First-principles data

With r2SCAN molecular dynamics, we obtain for one impact of a neutral 50 eV Ar atom on structurally reorganized variant of NH2- and NH-bearing amorphous Si3N4 (impact at θi = 55°, aimed 1.34 Å off H lying 2.4 Å below the top and 1.36 Å off N lying 3.0 Å below the top, slab held at 0 K) (remark: not checked against measurements; one trajectory, not a mean; a learned potential made the glass) a number of unrestored bonds in the slab between the remaining atoms, after relaxing of 1 and a bond formation count in the slab between the remaining atoms, after relaxing of 1. Calculations on one impact of a neutral 15 eV Ar atom on adsorbate-free amorphous Al2O3 (0 K slab, normal-incidence trajectory whose line lies 0.79 Å from O 0.6 Å under the top and 0.88 Å from Al 1.2 Å under the top) with r2SCAN molecular dynamics (remark: not checked against measurements; one trajectory, not a mean; a learned potential made the glass) yield a number of unrestored bonds in the slab between the remaining atoms, after relaxing of 5 and a bond formation count in the slab between the remaining atoms, after relaxing of 7. Calculations on one impact of a neutral 25 eV Kr atom on (100)-oriented Si0.5Ge0.5 (2×1 surface reconstruction, termination of 1 Cl/dimer atom) (impinging normally, impact parameters 0.53 Å (Cl, 2.0 Å above the top) and 1.22 Å (Ge, at the top), slab 0 K) with r2SCAN molecular dynamics (remark: not checked against measurements; one trajectory, not a mean) yield a number of unrestored bonds in the slab between the remaining atoms, after relaxing of 8 and a bond formation count in the slab between the remaining atoms, after relaxing of 8. With r2SCAN molecular dynamics, we obtain for one impact of a neutral 50 eV Ar atom on bare W(110) (incident at 30° from the normal, on a line that passes 1.73 Å from W at the top and 0.96 Å from W at the top, slab at 0 K) (remark: not checked against measurements; one trajectory, not a mean) a substrate broken-bond count (final state) of 0.00.